Simulation summary

Crystal, Case, Method, Remark, NQCC C_Q for ¹⁷O [MHz]
low-density a-InGaZnO4 (ρ = 4.75 g/cm³), "O atom (bonded to 2 In and 1 Zn; 3.14 Å from the defect) at an O vacancy holding one H (charge +1; as H on metal; the missing O was bonded to 2 Ga and 1 Zn; nearest metals Zn at 2.0 Å, Ga at 2.5 Å, Ga at 3.3 Å, In at 3.6 Å and In at 3.7 Å)", LAK on r2SCAN geometries, such values missed their lab check; a learned potential made the glass; includes a lasting rearrangement of the glass, 5.48
amorphous 1:1:2 indium-gallium-zinc oxide, "O atom (bonded to 1 In, 1 Ga and 1 Zn; 3.76 Å from the defect) at interstitial H (charge -1; as a hydroxyl; nearest metals In at 2.5 Å, In at 2.6 Å, In at 2.8 Å, Zn at 2.8 Å and Ga at 3.0 Å)", LAK on r2SCAN geometries, "such values missed their lab check; a learned potential made the glass; metals trap two of the electrons, and in HSE06 such forms are almost never as stable as charge +1; includes a lasting rearrangement of the glass", 4.14
amorphous 2:1:2 indium-gallium-zinc oxide, "O atom (bonded to 2 In and 2 Zn at 1.91 to 2.22 Å), defect-free, quenched sample 3", LAK on r2SCAN geometries, such values missed their lab check; a learned potential made the glass, 2.25
amorphous In-Ga-Zn oxide (In:Ga:Zn = 4:2:3), "O atom (bonded to 1 In and 3 Zn; 2.70 Å from the defect) at an O vacancy holding one H (charge +1; as H on metal; the missing O was bonded to 3 In and 1 Zn; nearest metals In at 1.9 Å, Zn at 2.0 Å, In at 2.5 Å, In at 3.1 Å and Zn at 3.5 Å)", HSE06 on r2SCAN geometries, such values missed their lab check; a learned potential made the glass, -2.35